Simulation summary

According to ωB97M-V/C-PCM//B3LYP-D4, the HF-containing peracetic acid (aq) oxidation of the Si-Ge bond of SiH2(GeH3)-GeH3 (SiGe cluster model) (3 further explicit waters, etchant at 1 mol/L, its parts already together, an alternative to the lowest path found, multistep oxidation) (remark: this method missed its lab check; rough, as a constrained structure stands in for a saddle; ωB97M-V's barriers for Ge and SiGe are far above those from measured etch rates) has a maximum Gibbs energy rise from the reactants or any minimum to a later transition state at 25 °C of 126.1 kJ/mol.
At the DLPNO-CCSD(T)/CBS//B3LYP-D4 plus ωB97M-V/SMD solvation level, the aqueous cleavage of the Si-C bond of Si(OH)2F-CH3 (a cluster model of a low-k organosilicate) by F⁻ with NH4⁺ (3 further explicit waters, etchant at 1 mol/L, its parts already together, associative path) (remark: this method missed its lab check) shows a maximum Gibbs energy rise from the reactants or any minimum to a later transition state at 25 °C of 173.2 kJ/mol and a log10 of the Eyring rate constant per bond (s⁻¹) at 25 °C and 1 M preassociated etchant of -17.5.
According to PBE0-D3(BJ)/SMD//B3LYP-D4, the aqueous oxidation of the Si-H bond of Si(SiH3)3-H (a cluster model of silicon) by HO2⁻ (4 further explicit waters, etchant at 1 mol/L, an alternative to the lowest path found, one-step oxidation) (remark: this method missed its lab check) has a maximum Gibbs energy rise from the reactants or any minimum to a later transition state at 25 °C of 84.8 kJ/mol.
At the PBE0-D3(BJ)/SMD//B3LYP-D4 level, aqueous-phase scission of the zirconium–oxygen bond in Zr(OH)3-OZr(OH)3 (a molecular model for ZrO2) by the F⁻ ion (no further explicit waters, etchant at 1 mol/L, a path on which the metal first binds the new group) (remark: this method missed its lab check; the metal has fewer neighbors than in many solids, so may react far more easily than its film; the metal may hold too few waters; with so few waters the barrier may be far off; ωB97M-V's barriers on metals are below measured ones; forms with a further bridge, which can be much lower, were left out) shows a maximum Gibbs energy rise from the reactants or any minimum to a later transition state at 25 °C of 85.8 kJ/mol and a common logarithm of the transition-state theory (TST) rate per bond per second in 1 molar etchant at 25 °C of -2.2.